{"formula": "antipolar o-ZrO2 (Pbca)", "case": "clamped to the polar phase's (011) plane at -2% biaxial strain, in its own lowest orientation", "xc": "r2SCAN+rVV10", "mean Bader charge of Zr [e]": 2.69, "mean Bader charge of O [e]": -1.34}
{"formula": "cubic Sc2O3", "sg": "Ia-3", "case": "F on O's site next to Zr on Sc's site, in its lowest form at each charge", "xc": "DD-r2SCAN", "remark": "not checked against measurements", "relaxation volume (charge +1, Fermi level at the valence band top) [Å³]": 5.0, "relaxation volume (charge +1, Fermi level at the conduction band bottom) [Å³]": 6.3}
{"formula": "trisilylamine adsorbate on a bare In0.5Ga0.5As(110) surface", "case": "coverage 0.69 per nm², intact", "xc": "r2SCAN+rVV10", "remark": "this method missed its lab check; the alloy is an ordered stand-in", "adsorption energy (negative if bound) [eV]": -0.77}
{"formula": "monoclinic HfO2", "sg": "P21/c", "case": "Lu on Hf's site next to Sc on Hf's site, charge -1, spin 1/2, about C1 symmetry, nucleus: Hf with 7 O at 2.03 to 2.27 Å, 3.87 Å from the atom with the most spin", "xc": "r2SCAN on HSE06 geometries", "remark": "this charge is never the stable one; the isotropic part lacks core polarization", "isotropic ¹⁷⁷Hf hyperfine coupling a [MHz]": -3.35, "axial ¹⁷⁷Hf hyperfine coupling b (A∥ = a + 2b) [MHz]": 0.03}
{"formula": "antipolar orthorhombic (Pbca) HfO2 with Y on 3.12% of the cation sites and P on 3.12% of the cation sites", "case": "stress-free, one quasi-random Hf30YPO64 cell", "xc": "LDA", "remark": "not checked against measurements", "shortest edge of the pseudocubic cell [Å]": 4.955, "middle edge of the pseudocubic cell [Å]": 5.026, "longest edge of the pseudocubic cell [Å]": 5.193}
{"formula": "surface step BH2OC(CF3)(CHC(CF3)(O))* → BHOC(CF3)(CHC(CF3)(O))* + H* on the Ir(211) surface", "xc": "RPBE//rev-vdW-DF2", "remark": "the barrier may be far too high, as the path may not begin at the reactant's lowest pose", "energy of the transition state relative to the gas-phase reactant [eV]": -0.28}
{"formula": "SiFN(CH3)2 on Co/Si-terminated CoSi2(110)", "xc": "optB88-vdW//rev-vdW-DF2", "remark": "the same calculation in rev-vdW-DF2 missed its lab check; the surface itself rearranges", "formation energy (against CH4(g), NH3(g), SiH4(g), HF(g) and H2(g)) [eV]": -0.84}
{"formula": "conversion of the ring species cyclo[CCH(O)CHCHCH]* to cyclo[CCHCHCHCH]* with release of O* onto Cu(111)", "xc": "harmonic transition-state theory on optB88-vdW//rev-vdW-DF2", "remark": "the same calculation in rev-vdW-DF2 missed its lab check on barriers", "log10 of the forward rate constant in s⁻¹ (200 °C)": 6.3, "log10 of the forward rate constant in s⁻¹ (300 °C)": 7.5, "log10 of the forward rate constant in s⁻¹ (400 °C)": 8.3, "log10 of the backward rate constant in s⁻¹ (300 °C, per site at unit coverages)": 5.6}
{"formula": "ZnO(10-10) (wurtzite, clean surface)", "case": "C atom (in C6H14N; bonded to 3 H and C; one of 4 alike) of the adsorbed product of the step SiH3* → SiH2* + H* (earlier: SiH3(NiPr2) dissociates at its bond to NiPr2), coverage 0.75 per nm²", "xc": "PBEsol ΔSCF on r2SCAN+rVV10 geometries", "remark": "not checked against measurements; the product may have lower forms", "core-level C 1s binding-energy shift (relative to C bonded to 3 H and C in gaseous SiH3(NiPr2)) [eV]": -1.05}
{"formula": "reaction AlH2(iPr-amd)* → AlH2* + iPr-amd* on Al/Co-terminated CoAl(110)", "case": "iPr-amd: N,N'-diisopropylacetamidinate", "xc": "harmonic transition-state theory on rev-vdW-DF2", "remark": "this method missed its lab check on barriers; only an estimate, as no saddle converged; further bonds break past the saddle", "log10 of the reaction probability per collision from the gas (300 °C)": -0.4}
{"formula": "gaseous BCl2(hmds)", "case": "name: (bis(trimethylsilyl)amino)dichloroborane", "xc": "ωB97M-V//ωB97X-D3(BJ)", "remark": "not checked against measurements; the ion is at best metastable; a dipole-bound anion wouldn't show in this basis", "adiabatic electron affinity [eV]": -0.06}
{"formula": "HfSiO4", "sg": "I41/amd", "case": "La on Hf's site next to La on Hf's site, charge -1, spin 1/2, about C2h symmetry, nucleus: O with 1 Si at 1.60 Å, 1 Hf at 2.09 Å and 1 La at 2.50 Å, 2.47 Å from the atom with the most spin, mean of 2 alike", "xc": "HSE06", "principal ¹⁷O hyperfine value (smallest in size) [MHz]": 10.1, "principal ¹⁷O hyperfine value (middle in size) [MHz]": 10.7, "principal ¹⁷O hyperfine value (largest in size) [MHz]": -47.3, "core-polarization part of the isotropic ¹⁷O hyperfine coupling [MHz]": 16.3}
{"formula": "aqueous ligand substitution [MoO(OH)3(H2O)] + C2H5NO2 → [MoO(C2H4NO2)(OH)2(H2O)] + H2O", "case": "ligand, in any protonation state: glycinate", "xc": "ωB97M-V/SMD//B3LYP-D4 with no outer waters", "remark": "not checked against measurements, and ωB97M-V/SMD's mean absolute error on binding constants is 9.3 log units", "log10 of the equilibrium constant at 25 °C": 3.4, "standard Gibbs energy of reaction at 25 °C [kJ/mol]": -19.4}
{"formula": "titanium monocarbide", "sg": "Fm-3m, no. 225", "case": "Cl_i diffusion, at rest Cl takes a site of C and pushes that atom out", "xc": "r2SCAN", "remark": "not checked against measurements; the lowest interstitial has a host atom off its site, which may take a high barrier to reach; the small cell strains the saddle, raising its energy; a lower path may have been missed", "migration barrier for diffusion in three dimensions (without zero-point energy) [eV]": 5.98, "migration barrier for diffusion in three dimensions (with zero-point energy) [eV]": 5.96}
{"formula": "a-In-Ga-O (cation ratio In:Ga = 3:1)", "case": "O atom (bonded to 3 In and 1 Ga; 3.22 Å from the defect) at an O vacancy (charge +2; the missing O was bonded to 3 In and 1 Ga; nearest metals In at 2.1 Å, Ga at 2.4 Å, In at 2.5 Å, In at 2.7 Å and Ga at 3.3 Å)", "xc": "r2SCAN", "remark": "not checked against measurements; a learned potential made the glass; without the cell's charged background, about 0.2 eV higher per unit of positive charge; with the core hole its sign may differ", "initial-state O 1s binding-energy shift (relative to its element's mean in the defect-free film) [eV]": -0.02, "initial-state O 1s binding-energy shift (relative to the same atom without the defect) [eV]": 0.23}
{"formula": "Co_Si at the (011) twin boundary of MnP-type NiSi", "case": "one solute atom per 0.66 nm²", "xc": "r2SCAN", "remark": "not checked against measurements", "segregation energy from a substitutional site in bulk NiSi (negative if bound) (most stable site) [eV]": 0.14}